Simulation summary

Ni4GeSi in Pmn21, (100) surface, 7.5 Å film by PBEsol → surface formation energy 2.00 J m⁻²
FeNi in R-3m, (11-20) slab, 6.3 Å film by r2SCAN → magnetic moment 1.88 μ_B/atom